Computed values

Q: What does DFT (r2SCAN) give for Hf2Ni2Sn (P4/mbm, no. 127) (remark: not checked against measurements; the lattice has imaginary phonons at 295 K in one or more functionals)?
A: The Fermi surface area summed over both spins is 17.9 Å⁻², the mean Fermi velocity is 5.30 ×10⁵ m/s and the density of states at the Fermi level is 0.369 states/(eV atom).

Q: What does hybrid DFT (HSE06) give for hexagonal ReB2 (remark: not checked against measurements)?
A: The Fermi surface area summed over both spins is 26.3 Å⁻², the mean Fermi velocity is 10.0 ×10⁵ m/s and the density of states at the Fermi level is 0.163 states/(eV atom).

Task: estimate the DFT-PBEsol result for Ca2MgPt2 (Immm, no. 71) (remark: not checked against measurements).
Answer: Fermi surface area summed over both spins 21.0 Å⁻², mean Fermi velocity 7.17 ×10⁵ m/s and density of states at the Fermi level 0.435 states/(eV atom)

Task: estimate the r2SCAN+SOC result for Re3N (P-6m2, no. 187) (remark: not checked against measurements).
Answer: Fermi surface area summed over both spins 35.4 Å⁻², mean Fermi velocity 6.49 ×10⁵ m/s and density of states at the Fermi level 0.434 states/(eV atom)

Task: estimate the r2SCAN+SOC result for Heusler LiNi2Sn (remark: not checked against measurements; the lattice has imaginary phonons at 295 K in one or more functionals).
Answer: Fermi surface area summed over both spins 41.5 Å⁻², mean Fermi velocity 6.21 ×10⁵ m/s and density of states at the Fermi level 0.577 states/(eV atom)

Q: What does RPBE give for Pd2In3 (P-3m1, no. 164) (remark: not checked against measurements)?
A: The Fermi surface area summed over both spins is 19.8 Å⁻², the mean Fermi velocity is 8.88 ×10⁵ m/s and the density of states at the Fermi level is 0.316 states/(eV atom).

Task: estimate the DFT (r2SCAN) result for CaNi2Si (P63/mmc, no. 194) (remark: not checked against measurements).
Answer: Fermi surface area summed over both spins 30.6 Å⁻², mean Fermi velocity 6.35 ×10⁵ m/s and density of states at the Fermi level 0.538 states/(eV atom)

Task: estimate the LAK result for CsCl-type RhAl (remark: not checked against measurements).
Answer: Fermi surface area summed over both spins 17.0 Å⁻², mean Fermi velocity 8.74 ×10⁵ m/s and density of states at the Fermi level 0.211 states/(eV atom)